DFT results

Q: What does r2SCAN+rVV10 give for HBO2 in P21?
A: The net magnetic moment is 0.0 μB/atom.

Task: estimate the DFT (r2SCAN) result for orthorhombic sodium trithiophosphate (Na$_{3}$POS$_{3}$) in Cmc2$_{1}$.
Answer: net magnetic moment 0.0 μB/atom